Calculations on KCeTe4 (P4/nbm) with r2SCAN+rVV10 yield an average Bader volume of K of 22.3 Å3, an average Bader volume of Ce of 22.0 Å3 and an average Bader volume of Te of 41.4 Å3.
Calculations on BaEuI2Br2 (P2/c, monoclinic) with hybrid DFT (HSE06) yield a theoretical lowest direct bandgap of 3.68 eV and a theoretical E_g^SOC of 3.39 eV.
Calculations on BiCu2RuO6 (C2/c, monoclinic) with r2SCAN+U yield a local magnetic moment on Cu of -0.59 μB and a local magnetic moment on Ru of 1.41 μB.
With DFT (r2SCAN), we obtain for HfCd2In (P4/mmm, tetragonal) a volume of 21 Å³/atom.
With DFT (r2SCAN), we obtain for WFe4Ru (F-43m) an electronic density of states at the Fermi level N(E_F) of 1.03 per eV per atom.
Calculations on RbClF6 (R-3, rhombohedral) with DFT (r2SCAN) yield an electron mass m* in the basal (ab) plane of 8.2 m₀ and a conduction-band effective mass along c of 5.9 m₀.
Calculations on anhydrous copper nitroprusside (CuFe(NO)(CN)5) with DFT (r2SCAN) yield an O-site V_zz of 5.47 ×10²¹ V/m², an EFG asymmetry (O) of 0.00, an O quadrupolar coupling constant C_Q (absolute value) of 3.38 MHz and a maximum oxygen nuclear quadrupole resonance (NQR) frequency of 1.02 MHz.
Calculations on KNa4CuO2Se (P4/mmm, tetragonal) with DFT (r2SCAN) yield an energy above the convex hull of 20 meV/atom, a cohesive energy E_c of 3.17 eV atom⁻¹ and a density of 2.73 g/cm³.